Compound; Symmetry; Case; Theory; Remark; Result
ZnNi3S4; P-43m; -; DFT (PBEsol); -; "density of states N(E) averaged over approximately EF ± 0.2 eV 0.857 states/eV per atom; arithmetic mean of the Voigt and Reuss shear moduli 24.27 GPa; polycrystalline Young's modulus (Hill) 63.03 GPa; second-order elastic constant C11 89.89 GPa; second-order elastic constant C12 33.27 GPa; second-order elastic constant C44 21.90 GPa"
C26H10N4S4; P-1; -; r²SCAN+D3(BJ); doubtful; hole eff. mass (directional harmonic avg.) 3.335 mₑ
CaNbB4; P6/mmm; -; hybrid DFT (HSE06); -; volume per atom 10.4 Å^3/atom
FePt4Pd; P4/mmm; spin spiral, turn angle 120°; DFT (PBEsol); doubtful; net magnetization 0.01 μB per atom
In4AlPBi4; Imm2; -; PET-OMAD-S (machine-learned potential); -; "arithmetic mean of the Voigt and Reuss shear moduli 15.40 GPa; polycrystalline Young's modulus (Hill) 40.90 GPa; Poisson's ratio (Voigt–Reuss–Hill average) 0.328; polycrystalline longitudinal elastic wave velocity vl 2.995 km s⁻¹; polycrystalline shear wave velocity 1.516 km s⁻¹; Debye temperature from elastic constants 156.9 K"
YFe2C2; I4/mmm; using the LaFe2C2 cell parameters; DFT (r2SCAN); -; "density of states N(E) averaged over approximately EF ± 0.2 eV 0.640 states/eV per atom; arithmetic mean of the Voigt and Reuss shear moduli 50.91 GPa; polycrystalline Young's modulus (Hill) 131.2 GPa; second-order elastic constant C11 231.4 GPa; second-order elastic constant C12 41.47 GPa; second-order elastic constant C13 57.54 GPa"
CsKNa2Mg4Bi4; I4mm; -; WC; doubtful: it includes the strain energy of another functional's geometry; formation energy -0.48 eV atom⁻¹
BaPtTeS6; P312; -; DFT (PBEsol); -; volume per atom 25.8 Å^3/atom
Ga3NAs2; I-4m2; -; DFT (PBEsol); -; lowest zone-center optical phonon frequency (negative if imaginary) 63.91 cm^-1
Rh2CoIn; I4/mmm; -; SevenNet-l3i5 (machine-learned potential); doubtful: it relaxed to a cell whose proportions differ from the given one's by over 8%; formation energy -0.10 eV atom⁻¹
La4In5O13; Pbam; -; hybrid DFT (HSE06); doubtful: it includes the strain energy of another functional's geometry; formation energy -2.44 eV atom⁻¹
Ti2Sn; P6_3/mmc; biaxial ε∥ = -2.4%, (10-10) plane; N12; -; calculated band-gap energy 0.00 eV
double perovskite Ca2LaNbO6; -; ε_[001] = +0.5%, uniaxial; DFT (r2SCAN); -; "unit-cell parameter a 5.656 Å; b-axis length 5.989 Å; c-axis lattice parameter 10.01 Å; density 4.839 g/cm^3; average distance from each atom to its closest neighbor 2.099 Å; smallest first-neighbour distance of niobium 1.980 Å"
PdPt4; C2/m; at 4 GPa; PET-OMat-S (machine-learned potential); -; volume per atom 15.3 Å^3/atom
C4H8N12Se6; P2_1/c; -; HSEsol+SOC; -; calculated minimum direct band gap 0.248 eV
Ta6AlGaP; P-6; -; DFT (PBEsol); -; formation energy -0.41 eV atom⁻¹